[DFT (r2SCAN)] low-density a-InGaZnO4 (ρ = 5.24 g/cm³), O atom (of a hydroxyl; neighbours Zn at 1.90 Å (which has 4 O), In at 2.14 Å (5 O); H at 0.972 Å; 0.97 Å from the defect) at interstitial H (charge +1; as a hydroxyl; nearest metals Zn at 2.5 Å, In at 2.7 Å, Zn at 3.0 Å, Zn at 3.1 Å and Ga at 3.4 Å) (remark: such values missed their lab check; a learned potential made the glass; includes a lasting rearrangement of the glass): C_Q(¹⁷O) = 7.23 MHz, ηQ = 0.69
[r²SCAN with semicore states] amorphous mixed oxide of indium, gallium and zinc in the atomic proportions 2:1:2, O atom (bonded to 3 In at 2.06 to 2.10 Å), pristine structure from quench run 7 (remark: such values missed their lab check; a learned potential made the glass): C_Q(¹⁷O) = 4.72 MHz
[DFT (r2SCAN)] a-InZnO (In:Zn = 1:2), O atom (bonded to 2 In and 2 Zn; 3.81 Å from the defect) at an O vacancy with one H 2.9 Å away (charge -1; as H on metal; the missing O was bonded to 1 In and 3 Zn; the metals nearest to the vacant site are Zn at 1.5 Å, Zn at 1.6 Å, Zn at 1.9 Å, In at 2.7 Å and In at 2.9 Å) (remark: such values missed their lab check; a learned potential made the glass; metals trap two of the electrons, and in HSE06 such forms are almost never as stable as charge +1): C_Q(¹⁷O) = -2.49 MHz, ηQ = 0.38
[DFT (r2SCAN)] amorphous mixed oxide of indium, gallium and zinc in the atomic proportions 3:2:1, O atom (bonded to 2 In, 1 Ga and 1 Zn; 3.54 Å from the defect) at an O vacancy holding two H (charge +2; as one H on metal and a hydroxyl; the missing O was bonded to 2 In and 2 Ga; nearest metals Ga at 1.7 Å, In at 2.3 Å, In at 2.4 Å, Ga at 2.6 Å and In at 3.5 Å) (remark: such values missed their lab check; a learned potential made the glass): C_Q(¹⁷O) = 2.98 MHz, ηQ = 0.62